First-principles data

K5InO4 (P2/m) by SevenNet-l3i5 (machine-learned potential) (remark: doubtful: it relaxed to a cell whose proportions differ from the given one's by over 8%; without LO-TO splitting) → top optical phonon 412 cm⁻¹
AlZn2AuTe4 (No. 121) by r2SCAN → lowest optical phonon at the zone centre (negative if imaginary) 33.57 cm⁻¹
Al2Ga2BP5 (No. 160), fixed Ga2Al2BAs5 cell by r2SCAN → lowest optical phonon at the zone centre (negative if imaginary) 63.71 cm⁻¹
Sr6Si2N (Fm-3m) by PET-OMAD-S (machine-learned potential) → bulk modulus 31 GPa